DFT results

Calculations on a neutral Ti-on-Al antisite in Ti3AlCN (P-3m1) (48-atom cell, from the pure elements) with LDA (remark: doubtful: it includes the strain energy of another functional's geometry) yield a ΔEf of 1.1 eV.
With MACE-MPA-0 (machine-learned potential), we obtain for SrMnPdAs₂(100) (I4̄m2, no. 119) (6.2 Å thick film) an E_surf of 0.8 J/m^2.
With r2SCAN+SOC, we obtain for Bi₂AsTe(101̄0) (R3̄m, no. 166) (7.8 Å thick film) (remark: doubtful: it includes the strain energy of another functional's geometry) an E_surf of 0.3 J/m^2.
Calculations on MgGaAlSe₂TeS (P1, no. 1) with PET-MAD-S 1.6 (machine-learned potential) yield a formation enthalpy of -1.0 eV per atom.
With r2SCAN, we obtain for a Va_Cr[0] center in WMoCrC₃ (P3m1, no. 156) (vs. pure elements, 24 atoms/cell) a ΔEf of 5.3 eV.
Calculations on a two-dimensional crystal of 1T-PtSe₂ (4 monolayers) with r2SCAN yield an electronic density of states near the Fermi level (within about 0.2 eV) of 0.186 states/eV per atom.
With r2SCAN, we obtain for Ni₂Cu(100) (C2/c, no. 15) (9.5 Å thick film) an electronic density of states near the Fermi level (within about 0.2 eV) of 1.108 states/eV per atom, a spin polarization P close to the Fermi level of -69.40 % and a highest spin moment of any atom of 0.801 Bohr magnetons.
With optB88-vdW, we obtain for a Mn_Ge center in D03 Fe₃Ge (site fraction 1/8) (remark: doubtful: it includes the strain energy of another functional's geometry) an energy of substitution of 0.6 eV.
Calculations on Ca₂C₂At(010) (C2/c, no. 15) (8.5 Å thick film) with r2SCAN yield a work function Φ of 2.2 eV.
Calculations on RbAlO₂(110) (I4̄2d, no. 122) (15.8 Å thick film) with HSE06 yield a calculated minimum vertical band gap of 4.391 eV.
With r2SCAN+D3(BJ), we obtain for P substituting for S in MgCu2SiS2Se2 (C2) (1 in 8) an energy of substitution of 1.8 eV.
Calculations on MgTi₅N₆ (C2/m, no. 12) with PBEsol yield a minimum optical phonon frequency ω_min at the Γ point (imaginary modes negative) of 201.4 cm⁻¹.
Calculations on UOS(100) (P4/nmm, no. 129) (5.6 Å thick film) with r2SCAN yield a total magnetic moment per atom of 0.7 Bohr magnetons per atom.
With PBEsol, we obtain for a Fe_Au center in body-centered cubic Au (site fraction 1/32) an electronic density of states near the Fermi level (within about 0.4 eV) of 0.347 states/eV per atom, a spin polarization P close to the Fermi level of -19.60 % and a highest spin moment of any atom of 3.147 Bohr magnetons.
Calculations on a Va_Sb[0] center (site 1 of 2) in ordered Ga₀.₅Al₀.₅Sb (C222, no. 21) (24 atoms per supercell) with PBEsol (remark: doubtful: the moment doesn't fit the electron count, so bands are partly filled on this k-mesh) yield a M_tot per cell of 0.770 Bohr magnetons and a highest spin moment of any atom of 0.077 Bohr magnetons.
With LDA, we obtain for a thin (0001)-oriented layer of RuIr₂Co₂ (≈10-Å-thick layer with the outermost Ir substituted by Rh, indices in the ordered crystal's lattice basis) a work function Φ of 5.4 eV.
With PBEsol, we obtain for inverse Heusler Mn₂CoSb(110) (8.3 Å thick film) (remark: doubtful) an average distance from each atom to its closest neighbor of 2.466 Å, a geometric slab thickness excluding atomic radii of 8.051 Å and a min. internuclear distance of 2.409 Å.
With HSE06, we obtain for a Scᵢ[0] center in Sc₃ZnAl₃Ge₂ (P31m, no. 157) (27 atoms per supercell) an electronic density of states near the Fermi level (within about 0.4 eV) of 0.403 states/eV per atom.
With PET-OMat-S (machine-learned potential), we obtain for a Va_Se[0] center in a sheet of ordered InSe₀.₅S₀.₅ (vs. pure elements, 32 atoms/cell) a ΔEf of 2.1 eV.
Calculations on MgPd₅Ag₄(101) (P4/mmm, no. 123) (9.3 Å thick film) with r2SCAN yield a work function Φ of 4.4 eV.
Calculations on ordered Pb₄MgTe₂.₅S₀.₅Se₂ (Amm2, no. 38) with r2SCANh (remark: doubtful: it includes the strain energy of another functional's geometry) yield a mixing energy relative to Pb₄MgS₃Se₂ and Pb₄MgTe₃Se₂ in the I4mm structure of 19.29 meV atom⁻¹.
Calculations on Cd3Se2S (F222) with PET-OMat-S (machine-learned potential) yield a compression modulus of 47 GPa.
With LDA, we obtain for CdZn₅Te₆ (R3, no. 146) a calculated largest Eg near the Fermi energy of 0.938 eV and a calculated highest occupied to lowest unoccupied eigenvalue gap of 0.938 eV.
Calculations on CuNiZn₂Ge (P2/m, no. 10) with r2SCAN+rVV10 yield a formation enthalpy of -0.1 eV per atom.